With rev-vdW-DF2, we obtain for Ta(cyclo[CCHCHCHCH])(CO)4 adsorbed on Si-terminated TaSi2(10-12) (remark: this method missed its lab check; the surface itself rearranges) a formation energy (against Ta(s), CH4(g), H2O(g) and H2(g)) of 11.61 eV. With r2SCAN+rVV10//PBE0-D3(BJ), we obtain for the gas-phase reaction CH3NHCH2CH2N(CH3)CH3 → CH3NHCHCH2 + HN(CH3)2 (remark: the same calculation in ωB97M-V missed its lab check on main-group barriers) an activation enthalpy at 298 K (one step) of 249.8 kJ/mol. With LDA on r2SCAN+rVV10 geometries, we obtain for an unsupported (010) nanosheet comprising 12 cationic layers of orthorhombic Pca21-Hf₀.₅Zr₀.₅O₂ (polar axis c, Hf and Zr in alternate planes, bare) (remark: not checked against measurements) a surface energy (mean of both faces) of 2.0 J/m2, an energy relative to the bulk monoclinic (P21/c) phase of 322.4 meV per cation, an energy of the crystal that it was cut from relative to the bulk monoclinic (P21/c) phase of 43.3 meV per cation and a magnitude of the difference between its faces' vacuum levels of 0.00 eV. With GGA-PBEsol, we obtain for monoclinic (P21/c) Hf0.5Zr0.5O2 with Si on 18.8% of the cation sites (stress-free, one quasi-random Hf13Zr13Si6O64 cell) a mean static permittivity (at fixed strain) of 18.6, a lowest principal static permittivity (at fixed strain) of 16.7, a middle principal static permittivity (at fixed strain) of 18.7 and a highest principal static permittivity (at fixed strain) of 20.2. With harmonic transition-state theory on r2SCAN+rVV10//rev-vdW-DF2, we obtain for the bond scission of adsorbed CF₂C(O)CHC(CF)O that gives CC(O)CHC(CF₂)O* and F* on copper (111) (remark: the same calculation in rev-vdW-DF2 missed its lab check on barriers) a log10 of the forward rate constant in s⁻¹ (200 °C) of 7.6, a log10 of the forward rate constant in s⁻¹ (300 °C) of 8.7, a log10 of the forward rate constant in s⁻¹ (400 °C) of 9.4 and a log10 of the backward rate constant in s⁻¹ (300 °C, per site at unit coverages) of 3.8. With r2SCAN+rVV10 with PBEsol's Born charges and ε∞, we obtain for rutile TiO₂ ((110) film strained 50% of the way to the lattice of IrO2, space group Cmm2, the ideal rutile cell's axes a ≤ b, single domain at 0 K and fixed strain) (remark: this method missed its lab check; the cell is polar, so this may be a frozen ferroelectric's response; undoped rutile TiO2 comes out much too soft) a permittivity between fields of ±1 MV/cm (normal to the film) of 209, a polarization induced by 1 MV/cm (normal to the film) of 18.38 μC/cm² and an energy density stored at 1 MV/cm (normal to the film) of 9.36 J/cm³. With optB88-vdW//r2SCAN+rVV10, we obtain for the reaction EtI → I* + C2H5* (EtI = iodoethane) on bare molybdenum(110) (1.12 nm² cell) (remark: r2SCAN+rVV10 missed its lab check on barriers; a lower path may exist) an activation barrier (from the adsorbed state) of 0.09 eV and a transition-state energy (relative to the separated reactants) of -1.31 eV. With rev-vdW-DF2, we obtain for the reaction Rh(C2H5)F3* → Rh(C2H5)F2* + F* on Al/Rh-terminated RhAl(110) a Rh-F distance in the transition state (breaking bond) of 4.00 Å, a magnitude of the transition state's imaginary frequency (rigid slab) of 56 cm-1, a net Bader charge on the adsorbate in the transition state of -2.18 e and a zero-point correction to the forward barrier of -0.03 eV.